Computed values

With r²SCAN+rVV10, we obtain for a Pca2_1 HfO2 (011) slab in vacuum (8 cation layers) (bulk P ∥ c, 1×2 cell, 1 × [F⁻(ads) on the +P face, substitutional F_O on the −P face] per 74 Å² cell) (remark: not checked against measurements) an interlayer spacing between cation layers 1 and 2 (numbered from the positively polarized surface) of 1.299 Å, an interlayer spacing between cation layers 2 and 3 (numbered from the positively polarized surface) of 2.115 Å, an interlayer spacing between cation layers 3 and 4 (numbered from the positively polarized surface) of 1.641 Å, an interlayer spacing between cation layers 4 and 5 (numbered from the positively polarized surface) of 1.870 Å, an interlayer spacing between cation layers 5 and 6 (numbered from the positively polarized surface) of 1.750 Å and an interlayer spacing between cation layers 6 and 7 (numbered from the positively polarized surface) of 1.938 Å. With r²SCAN+rVV10, we obtain for a free-standing (101) film of 5 cation layers cut from tetragonal (P42/nmc) Hf0.5Zr0.5O2 (indexed on a 3.6 × 3.6 × 5.2 Å cell, Hf and Zr in alternate planes, with 4 HF taken up on each face per 45 Å² cell) (remark: not checked against measurements; it may have no barrier to the lower form; sensitive to the arrangement of H; only metastable) an interplanar spacing of cation planes 1 and 2, indexed from the surface with the higher vacuum energy level of 2.959 Å, an interplanar spacing of cation planes 2 and 3, indexed from the surface with the higher vacuum energy level of 2.957 Å, an interplanar spacing of cation planes 3 and 4, indexed from the surface with the higher vacuum energy level of 2.957 Å and an interplanar spacing of cation planes 4 and 5, indexed from the surface with the higher vacuum energy level of 2.954 Å. With r²SCAN+rVV10, we obtain for a free-standing (001) film of 6 cation layers cut from tetragonal (P42/nmc) ZrO2 (indexed on a 3.6 × 3.6 × 5.2 Å cell, with 2 HF taken up on each face per 26 Å² cell) (remark: not checked against measurements; it may have no barrier to the lower form; only metastable) an interlayer spacing between cation layers 1 and 2 (numbered from the surface, averaged over both faces) of 2.787 Å, an interlayer spacing between cation layers 2 and 3 (numbered from the surface, averaged over both faces) of 2.571 Å and an interlayer spacing between cation layers 3 and 4 (numbered from the surface, averaged over both faces) of 2.580 Å.